Simulation summary

HfTiN2 [Pmmn] by WC → density of states within about 0.2 eV of the Fermi level 0.370 states/eV per atom
rocksalt indium nitride [Fm-3m, no. 225], (001) face, d_slab = 9.3 Å by PBEsol → density of states within about 0.2 eV of the Fermi level 0.160 states/eV per atom
HfSeTe [P3m1], sheet, 3 layers by rev-vdW-DF2 → density of states within about 0.2 eV of the Fermi level 0.150 states/eV per atom
RuHfSr2O6 [I4/m, no. 87], (100) face, d_slab = 11.2 Å by PBEsol (remark: doubtful) → density of states within about 0.2 eV of the Fermi level 0.217 states/eV per atom, spin polarisation near the Fermi level -97.25 %, largest spin moment on one atom 0.980 μB
Cu2Pt [Immm, no. 71], (010) face, d_slab = 9.2 Å by r2SCAN → density of states within about 0.2 eV of the Fermi level 0.501 states/eV per atom
Co2Fe3Ti [Cmmm, no. 65] by PBEsol (remark: doubtful) → density of states within about 0.2 eV of the Fermi level 0.795 states/eV per atom, spin polarisation near the Fermi level -41.54 %, largest spin moment on one atom 2.427 μB
NiZrSi2 [Pmn2_1, no. 31], (100) face, d_slab = 7.7 Å by LDA → density of states within about 0.2 eV of the Fermi level 0.328 states/eV per atom
face-centered cubic rhodium, (111) face, d_slab = 8.8 Å by rev-vdW-DF2 → density of states within about 0.2 eV of the Fermi level 1.662 states/eV per atom
PdTiSi2 [P2_1/m, no. 11], (010) face, d_slab = 7.0 Å by BLYP → density of states within about 0.2 eV of the Fermi level 0.590 states/eV per atom
umangite (Cu3Se2), (100) face, d_slab = 12.5 Å by PBEsol → density of states within about 0.2 eV of the Fermi level 0.688 states/eV per atom
CaGe2 [P63mc], (10-10) surface, 3.5 Å film by PBEsol → density of states within about 0.2 eV of the Fermi level 0.818 states/eV per atom
ordered Mg1.5Zn0.5In [P-62m, no. 189], (010) face, d_slab = 5.0 Å by PBE → density of states within about 0.2 eV of the Fermi level 0.442 states/eV per atom